Formula & Symmetry & Case & Method & Remark & Result \\
\hline
tetragonal Ta2VO6 & P4_2/mnm & Cu on the vanadium site, 1 out of 4 & SCAN0 & not the ground state & calculated widest band gap in the vicinity of the Fermi level 0.986 eV; calculated gap between the highest occupied and lowest unoccupied levels 0.000 eV; net μ_spin per cell 8 Bohr magnetons; largest atomic spin magnetic moment 2.436 Bohr magnetons \\
trigonal Co3AgCu2 & P3m1 & (11-20) facet, 6.4-Å-thick slab & PBEsol & - & net magnetization 0.87 Bohr magnetons per atom \\
rhombohedral GaAl4P2As3 & R3m & (11-20) facet, 7.9-Å-thick slab & PBEsol & - & γ_surf 0.83 J m-2 \\
triclinic Zr2Sc16As6P9S3 & P1 & small pair separation & r2SCAN+SOC & - & D(E) averaged from about 0.4 eV below to about 0.4 eV above EF 0.253 states/eV per atom \\
SrIr4In6 & I-42m & (001) surface, 10.0 Å film & optB88-vdW & doubtful: it includes the strain energy of another functional's geometry & γ_surf 1.47 J m-2 \\
orthorhombic CaMg5Ag2 & Immm & (010) facet, 4.3-Å-thick slab & HSE06 & - & D(E) averaged from about 0.2 eV below to about 0.2 eV above EF 0.710 states/eV per atom \\
TiGa & I41/amd & (001) surface, 4.8 Å film & HSE06 & - & E_vac − EF 4.01 eV \\
BiAlO3 & - & (100)-cut slab, approximately 8 Å thick, indexed in the unit cell of the ordered structure & HSE06 & - & calculated bandgap energy 3.53 eV \\